crystal & space group & functional & remark & formation energy [eV per atom] & observed \\
\hline
Pb3O4 & P21/c, monoclinic & r2SCAN & doubtful: it includes the strain energy of another functional's geometry & -1.12 & Pb3O4 (P42/mbc): formation enthalpy = -718.4 kJ/mol (298.15 K) \\